Computed values

With r2SCAN-D4//ωB97X-D3(BJ), we obtain for gaseous PH(NH2) (name: amidohydridophosphorus) (remark: not checked against measurements; a structure keeps a stray imaginary mode) a VIE of 7.62 eV, an adiabatic ionization energy of 7.56 eV and an adiabatic electron affinity of 0.42 eV.

Calculations on Rh (fcc) sigma-7 (321)[-111] symmetric tilt grain boundary with H solute (solute coverage of one atom per 0.81 nm²) with RPBE (remark: only its sign in r2SCAN was checked against measurements) yield a Rice-Wang strengthening energy per solute atom (positive = strengthening, negative = embrittling), solute left at its as-cleaved site of -0.49 eV.

Calculations on the gas-phase bond fission of MoCl$_2$Br yielding MoClBr + Cl with CCSD(T)//ωB97X-D3(BJ) (remark: not checked against measurements) yield a BDE at 0 K of 3.91 eV.

Calculations on a freestanding 1.39-nm-thick (110)-oriented thin film of Cu [Fm-3m] (11-monolayer film, J ∥ [001], 300 K) with RPBE on rescaled r2SCAN geometries (remark: not checked against measurements) yield a width-normalized ballistic conductance at ΔE$_F$ = -0.2 eV of 16.8 G₀/nm, a width-normalized ballistic conductance at ΔE$_F$ = -0.1 eV of 16.9 G₀/nm, a width-normalized ballistic conductance at ΔE$_F$ = +0.1 eV of 17.0 G₀/nm and a width-normalized ballistic conductance at ΔE$_F$ = +0.2 eV of 17.7 G₀/nm.

With ωB97M-V//ωB97X-D3(BJ), we obtain for gaseous Mo(OH)2I2 (remark: the singlet is spin-contaminated, so the true gap may be twice this) a singlet energy relative to the triplet of 36.1 kJ mol⁻¹.

With RPBE, we obtain for B2 PdCu (remark: not checked against measurements) a square of the Drude plasma energy, (ħω_p)² of 30.9 eV².

With CCSD(T)//ωB97X-D3(BJ), we obtain for the gas-phase reaction e + GaH$_2$F → GaHF + H⁺ + 2e (remark: not checked against measurements) a reaction threshold energy from thermochemistry at 0 K of 16.98 eV.

Calculations on a Si vacancy defect ($\mathrm{Vac_{Si}}$) in sinoite (Si$_2$N$_2$O) (charge -3, spin 1/2, about C1 symmetry, nucleus: N with 2 Si at 1.65 to 1.67 Å, with the most spin) with hybrid DFT (HSE06) yield a p-orbital spin population in the atom's PAW sphere of 0.463 electrons.

With transition-state theory on HSE06-D3(BJ)//r2SCAN+rVV10, we obtain for the reaction AsH3 → AsH2* + H* (with the H going to the surface's O, opening one of the surface's Si-O bonds) on amorphous SiO$_2$ dried to 1.4 free OH per nm², with strained Si atoms exposed (1.45 nm² slab cell, gas phase at 10 Pa) (remark: r2SCAN+rVV10 missed its lab check on sticking probabilities; one patch of a glass that a learned potential made; the slab has a lower form) an activation energy of the reaction from the adsorbed state, from the local Arrhenius slope at 250 °C of 1.05 eV, a base-10 logarithm of the unimolecular rate constant from the adsorbed state in s⁻¹ at 250 °C of 2.3, a log10(k_−1/s⁻¹) for the reverse step at 250 °C of -5.8 and a log10 of the probability of reaction per gas-surface collision at 250 °C of -9.2.

Calculations on the elementary step *SiClN(C(CH$_3$)(NCH(CH$_3$)$_2$))(CH(CH$_3$)$_2$) → *SiN(C(CH$_3$)(NCH(CH$_3$)$_2$))(CH(CH$_3$)$_2$) + *Cl on the Co/Si termination of CoSi(100) with harmonic transition-state theory on rev-vdW-DF2 (remark: this method missed its lab check on barriers) yield a log10 k$_f$(200 °C) in s⁻¹ of 9.7, a log10 k$_f$(300 °C) in s⁻¹ of 10.3, a log10 k$_f$(400 °C) in s⁻¹ of 10.8 and a log10 k$_b$ (s⁻¹ per site, unit coverages) at 300 °C of 11.4.

With rev-vdW-DF2, we obtain for epsilon-TaN [P-62m] (remark: not checked against measurements) an enthalpy of formation at 298 K from solid Ta and N$_2$ gas at 1 bar (harmonic approximation) of -1.312 eV per atom.

With r2SCAN+rVV10//rev-vdW-DF2, we obtain for CHCC adsorbed on the Mo (110) facet (remark: the same calculation in rev-vdW-DF2 missed its lab check) a formation energy (reference species: CH$_4$(g), H$_2$(g)) of 2.91 eV.